DFT results

* 2×1-reconstructed (100) face of silicon with each row consisting of identically oriented NH₂–Si–Si–H dimers, band of the antisymmetric N-H stretch of NH2 bonded to Si (4 modes per cell) at the reacting site before the step N-H* + HfCl4 → N-HfCl3* + HCl, 1.2 nm² supercell: DFT (PBEsol) (remark: not checked against measurements; rough, from few k-points) infrared intensity (per cell, summed over both in-plane directions) 270 km/mol